{"formula": "ErRu2Sn", "sg": "I4/mmm, no. 139", "xc": "DFT (PBEsol)", "density of states within about 0.4 eV of the Fermi energy [states/eV per atom]": 1.876, "spin polarization ratio near the Fermi energy [%]": -67.16, "largest on-site spin moment [μB]": 2.783}
{"formula": "Ta2NbB6", "sg": "P-31m, no. 162", "case": "V_{Ta}^0, relative to the pure elements, supercell of 27 atoms", "xc": "WC", "remark": "doubtful: it includes the strain energy of another functional's geometry", "E_form [eV]": 1.28}
{"formula": "PtCu4Ni2", "sg": "P-1", "xc": "N12", "remark": "doubtful: it includes the strain energy of another functional's geometry", "formation energy per atom [eV atom⁻¹]": -0.07}
{"formula": "Mg7Ga4", "sg": "P-6m2, no. 187", "case": "Sn_{Ga} (11-fold site), sublattice concentration 1/12", "xc": "DFT (r2SCAN)", "ΔE_sub [eV]": 0.14}